Simulation summary

## gas-phase reaction Pt(allyl)2 → Pt(allyl) + allyl
PBE0-D3(BJ) results
shortest Pt-C distance to the leaving ligand in the reactant: 2.100 Å
max. Pt-C bond length, leaving ligand in reactant: 2.153 Å
Wiberg-Mayer bond order to the leaving group (total): 1.22
Q_Bader(L), L = leaving ligand, reactant geometry: -0.15 e
electronic dissociation energy to unrelaxed fragments: 470 kJ mol⁻¹

## gas-phase reaction Pt(C5Me5)Me3 → PtMe3 + C5Me5
PBE0-D3(BJ) results
shortest Pt-C distance to the leaving ligand in the reactant: 2.281 Å
max. Pt-C bond length, leaving ligand in reactant: 2.294 Å
Wiberg-Mayer bond order to the leaving group (total): 0.86
Q_Bader(L), L = leaving ligand, reactant geometry: -0.09 e
electronic dissociation energy to unrelaxed fragments: 463 kJ mol⁻¹